- Ge5MoSi5W4 (P1), substitutional Bi impurity at the Ge site (next to 2 Ge, 3 Si and 5 W), 1 in 10: HSEsol DOS near EF (about ±0.4 eV) 0.135 states/eV per atom
- GeLaNi (P4/nmm): DFT-LDA DOS near EF (about ±0.4 eV) 0.871 states/eV per atom